{"formula": "TcP₃", "sg": "No. 62", "xc": "DFT-PBEsol", "V/N [Å3/atom]": 15.1}